Calculated properties

Calculations on the reaction SiH2Cl* → SiH* + HCl(g) (elimination from an adsorbed fragment; the group's Cl leaves with one of its own H atoms) at two bonded surface atoms (Ge-SiH2Cl and Ge-H) on otherwise H-saturated Si(110) (in-plane supercell area 1.25 nm²) with transition-state theory on RPBE//r²SCAN+rVV10 (remark: not checked against measurements; the products lie above the transition state) yield a log10 of the rate coefficient for crossing the barrier, in s⁻¹, at 400 °C of -4.5, a log10 of the rate coefficient for crossing the barrier, in s⁻¹, at 600 °C of -0.4, a log10 of the rate coefficient for crossing the barrier, in s⁻¹, at 800 °C of 2.3 and a log10 of the rate coefficient for crossing the barrier, in s⁻¹, at 1000 °C of 4.1.
With transition-state theory on RPBE//r²SCAN+rVV10, we obtain for the reaction O-AlMe(OiPr)* + NH3 → O-Al(NH2)(OiPr)* + CH4 (co-reactant's ligand exchange; following O-H* + AlMe2(OiPr) → O-AlMe(OiPr)* + CH4; the grafted Al is bonded to one O and one OH of the surface) on α-cristobalite SiO2(101) with 4.9 single silanols per nm² (1.63 nm² cell) (remark: r2SCAN+rVV10 missed its lab check on barriers) a log10(k/s⁻¹) from the adsorbed state at 300 °C of -0.7 and a log10(k/s⁻¹) from the adsorbed state at 400 °C of 1.4.